Computed values

Ni3S (Cmcm, No. 63), +3% biaxial strain in the (001) plane
functional: r2SCAN+rVV10
mean atomic volume: 11.4 Å3/atom

InAlO2Cl2 (Pmm2, No. 25)
functional: r2SCAN+D3(BJ)+SOC
calculated smallest direct gap: 4.259 eV

Ru2SiGe3 (P3m1), on the lattice of Sn2SiGe3
functional: PBEsol
remark: doubtful: a control may not isolate what it is meant to, or may not be quite as described
D(E) averaged from about 0.2 eV below to about 0.2 eV above EF: 0.720 states/eV per atom
directionally averaged bare plasma frequency: 3.050 eV
Drude ħω_p (ab-plane component): 3.727 eV
intraband plasma frequency ωp (E ∥ c): 0.372 eV
orientation-averaged ρλ product: 19.41 10⁻¹⁶ Ω m²
basal-plane ρλ: 13.07 10⁻¹⁶ Ω m²

famatinite-type Cu3AsSe4, +3% shear strain between [110] and [001]
functional: r2SCAN
D(E) averaged from about 0.2 eV below to about 0.2 eV above EF: 0.267 states/eV per atom
strain energy: 2.150 meV/atom
τ: 1.067 GPa

Ni2PtMn (I-4m2, No. 119)
functional: PET-OMat-S (machine-learned potential)
mean atomic volume: 12.5 Å3/atom

ZnHg3S2Se2 (Cmm2, No. 35)
functional: B1WC
mean atomic volume: 25.2 Å3/atom

Cs2ZnSn (Cmcm)
functional: SCAN
ΔHf: -0.25 eV/atom

CdPb4Se2Te3 (R3m, No. 160)
functional: PET-OMat-S (machine-learned potential)
bulk elastic modulus: 42 GPa

SrMgRh2Ge2 (P-3m1), on the lattice of CaMgRh2Ge2
functional: PBEsol
300 K lattice-scattering resistivity in the basal plane: 13.07 μΩ-cm
phonon-limited electrical resistivity ρc at 300 K: 45.67 μΩ-cm
λ: 0.355
mean free path le of conduction electrons at 300 K: 8.280 nm

Ga2Tl2Se3Te (R3m, No. 160), +2.4% biaxial strain in the (0001) plane
functional: BEEF-vdW
mean atomic volume: 33.7 Å3/atom

ZnAgMg2Ba (I4mm, No. 107)
functional: PET-OMat-S (machine-learned potential)
remark: without LO-TO splitting
highest optical phonon frequency at Γ: 207 cm^-1

GaCoFe4 (P4/mmm, No. 123)
functional: HSE06
calculated band gap: 0.00 eV

BiAsSe3 (R3m)
functional: LDA (VWN)
directionally averaged hole effective mass (harmonic mean): 0.292 mₑ

AlScSi2O7 (C2, No. 5), on the lattice of LuAlSi2O7
functional: r2SCAN
min. optical phonon freq. at Γ (imag. as negative): 92.04 cm^-1
mean electronic dielectric constant ε∞: 3.208
static refractive index n(0) averaged over directions: 1.791

AlTiO3 (R-3, No. 148)
functional: MACE-MPA-0 (machine-learned potential)
min. optical phonon freq. at Γ (imag. as negative): 177.8 cm^-1

NaRa2O6Br (Fm-3m)
functional: HSE06+BSE
binding energy Eb of the lowest-energy direct exciton: 1.126 eV

InGaAg2S4 (I-4, No. 82)
functional: r2SCAN
ΔHf: -0.61 eV/atom

AlGaBeSe4 (I-4, No. 82), -0.8% biaxial strain in the (001) plane
functional: r2SCAN
strain energy: 0.763 meV/atom
mean in-plane stress (negative in compression): -0.688 GPa

As4Te5 (P21/m)
functional: HSE06+D3(BJ)
calculated smallest direct gap: 1.160 eV

AgMnSc2C (P4/mmm, No. 123)
functional: LDA
D(E) averaged from about 0.4 eV below to about 0.4 eV above EF: 0.808 states/eV per atom
largest local spin magnetic moment μ_spin: 2.267 μ_B

Sc2BAlN4 (P3m1, No. 156)
functional: DD-PBE0
calculated band gap: 3.92 eV

MgSrSe2 (R3m, No. 160), on the lattice of CaMgSe2
functional: r2SCAN
calculated smallest direct gap: 2.990 eV

LuCoC (P42/mmc)
functional: r2SCAN
lattice constant a: 3.594 Å
unit cell dimension c: 6.584 Å
mass density: 9.602 g/cc
average nearest-neighbour interatomic distance: 2.010 Å
average distance d_avg from Lu to the 4 nearest atoms: 2.437 Å

AlHf2C (R-3m, No. 166)
functional: HSE06
mean atomic volume: 16.6 Å3/atom